First-principles data

Task: estimate the r²SCAN result for SrNiP (space group #187).
Answer: formation energy -0.95 eV per atom